Calculated properties

## Sb2Se3, sheet
GGA-PBE results
electron affinity (EA): 4.5 eV

## Bi2STe2, sheet
r²SCAN results
remark: doubtful
electron affinity (EA): 4.8 eV

## ZrPtS3Se, sheet
r²SCAN results
remark: doubtful
electron affinity (EA): 5.3 eV

## WS2, sheet, +1% biaxial strain in its plane
HSE06 results
electron affinity (EA): 4.0 eV

## GeSe, sheet
GGA-PBE results
electron affinity (EA): 3.4 eV

## GeSb2SeTe3, sheet
GGA-PBE results
remark: doubtful
electron affinity (EA): 5.2 eV

## MoSe2, sheet, on the lattice of MoS2
r²SCAN results
electron affinity (EA): 3.8 eV

## Zr2S3Se, sheet, on the lattice of Sn2S3Se
PBE+SOC results
electron affinity (EA): 5.2 eV

## SnS, sheet
MS2 results
electron affinity (EA): 3.2 eV

## PtSe2, sheet, +3% biaxial strain in its plane
GGA-PBEsol results
electron affinity (EA): 4.5 eV

## Bi2Se2Te, sheet
GGA-PBEsol results
electron affinity (EA): 4.8 eV

## BiSbSe2Te, sheet
GGA-PBEsol results
electron affinity (EA): 4.8 eV

## GeSc2Te4, sheet
GGA-PBE results
electron affinity (EA): 4.5 eV

## PbSb2Te4, sheet
r²SCAN results
electron affinity (EA): 4.3 eV

## HfSeTe, sheet, +3% biaxial strain in its plane
RPBE results
electron affinity (EA): 4.5 eV

## Mo2SeTe3, sheet
r²SCAN results
remark: doubtful
electron affinity (EA): 3.6 eV

## CaCl2, sheet
r²SCAN results
electron affinity (EA): 2.1 eV

## As4S3Se3, sheet
GGA-PBE results
remark: doubtful
electron affinity (EA): 4.4 eV

## Sb2SeTe2, sheet
r²SCAN results
remark: doubtful
electron affinity (EA): 4.2 eV

## Hf2TiSnS8, sheet
GGA-PBEsol results
electron affinity (EA): 5.8 eV

## AlOCl, sheet
HSEsol results
electron affinity (EA): 1.5 eV

## GeP, sheet, +0.75% biaxial strain in its plane
r²SCAN+D3(BJ) results
electron affinity (EA): 3.9 eV

## Pb3GeSe4, sheet
GGA-PBEsol results
remark: doubtful
electron affinity (EA): 2.9 eV

## AsSc3SeTe5, sheet
LDA results
remark: doubtful
electron affinity (EA): 5.1 eV

## PbS, sheet
HSE06@PBE results
electron affinity (EA): 2.6 eV

## As2Se3, sheet, -0.8% uniaxial strain along a shortest lattice vector
LDA results
electron affinity (EA): 4.1 eV

## SnPt2SSe5, sheet
GGA-PBEsol results
remark: doubtful: the k-points may have missed a band edge, or a crossing of bands
electron affinity (EA): 4.6 eV

## Ge2SSe, sheet, +0.5% biaxial strain in its plane
HSE06 results
electron affinity (EA): 3.1 eV

## GaSe, sheet
r²SCAN results
electron affinity (EA): 3.6 eV

## LaTe2I2, sheet, on the lattice of HfTe2I2
LDA results
electron affinity (EA): 5.2 eV

## SnO, sheet, -1.2% biaxial strain in its plane
WC results
electron affinity (EA): 2.4 eV

## SnO2, sheet
HSEsol results
electron affinity (EA): 5.4 eV